Computed values

1. Si2H6 adsorbed on bare NiSi(010), in the setting Pnma, whose b is the shortest axis, coverage 0.89 per nm², intact: RPBE (remark: the thin slab distorts; the surface is metastable, as it has a lower form; at best metastable, as a reacted form is lower in r2SCAN+rVV10) shortest bond from adsorbate Si to surface Ni 2.33 Å